{"formula": "H_i near the Al2SiO5/GaN(0001) interface", "case": "2.4 Å into the GaN from interface 2, the N face, (000-1), of GaN against Al2SiO5, bonded to 1 Ga + 1 N at charge +1, bonded to 2 Ga at charge -1, Fermi level at the VBM of GaN, against H2 molecules", "xc": "r2SCAN", "remark": "one site in one model; not checked against measurements", "formation energy (q = +1) [eV]": -1.03, "formation energy (q = 0) [eV]": 2.83, "formation energy (q = -1) [eV]": 4.16}